Formula; System; Functional; Remark; Length of the C–H bond [Å]; Bonded C–C distance [Å]; Height along the surface normal, measured from the adsorbate-free slab's topmost heavy atom [Å]
(111) facet of In2O3 in the bixbyite structure, hydroxylated to 3.4 bridging OH per nm²; "C atom (in C12H33HfN4; bonded to 3 H and C; one of 4 alike) of reacted Hf(NEtMe)4 (turned into C12H33HfN4 (with H from the slab, on O)), coverage 0.56 per nm²"; r²SCAN+rVV10; other products may be lower; 1.09; 1.52; 2.5